DFT results

Cd2BiSbO6 [R-3, no. 148] / DFT (PBEsol) / electron effective mass: 0.33 m_e
CsMnBr3 (cesium manganese bromide) [P63/mmc, no. 194], -2% biaxial strain in the (0001) plane / HISS (remark: not the ground state) / electron effective mass: 0.96 m_e